First-principles data

* Sc2O3 in R-3c: r²SCAN ΔEg at 1% in-plane tensile strain -103 meV